Q: What does DFT-PBEsol give for a substitutional Te impurity at the P site (site 5 of 5) in Ga$_{5}$AlP$_{5}$As [P1, no. 1] (1/10 substitution) (remark: doubtful: it relaxed to a cell whose proportions differ from the given one's by over 8%)?
A: The substitution energy E$_{sub}$ is 1.3 eV.